compound	symmetry	case	theory	remark	result
PdCu₂Te₆	P3̄1m, No. 162	biaxially strained by +0.5% in the (0001) plane	PBEsol	-	computed band gap 0.00 eV
VWB₂	Amm2, No. 38	-	r2SCAN+rVV10	-	computed band gap 0.00 eV
Cu₂SrSe₂	P3̄m1, No. 164	-	r2SCAN	-	effective mass of electrons 0.13 m_0
TiTaGaC	P3̄m1, No. 164	-	PBEsol+DMFT	-	largest local d moment surviving at long times in the paramagnet 0.054 μ_B; max. instantaneous d moment 1.554 μ_B; ratio of the quasiparticle effective mass to the band mass 1.043
LiRuSi2O6	R3	-	CHGNet 0.3.0 (machine-learned potential)	-	volume per atom 8.7 Å^3/atom
La₂AsBi	Imma, No. 74	-	SG4	doubtful: it includes the strain energy of another functional's geometry	E − E(R3̄m ordering) 28.21 meV per atom
ThSnSe₃	P2₁/m, No. 11	-	HSE06	-	computed Eg^dir 1.372 eV
W₂V₂STe₇	P3m1, No. 156	biaxially strained by +1% in the (0001) plane	HSE06	-	total magnetic moment per atom 0.17 μB/atom
XeF4	I4/m	-	PBEsol+D3(BJ)	-	lowest ω_opt(Γ) (< 0 if imaginary) 114.7 cm⁻¹
Ag2CdSiO4	I-4	-	MACE-MPA-0 (machine-learned potential)	-	bulk elastic modulus 90 GPa
TlNa2Bi	Pmmn	-	HSE12s	doubtful	computed band gap 0.46 eV
YbAsO4	I41/amd	-	MS2	-	effective mass of electrons 0.41 m_0